Simulation summary

PtCuAsS2 in Cmc21 (-2.4% uniaxial strain along [010]) was studied in GGA-PBEsol, where its energy relative to the unstrained cell equals 3.572 meV/atom and its uniaxial stress, positive in tension equals -2.793 GPa.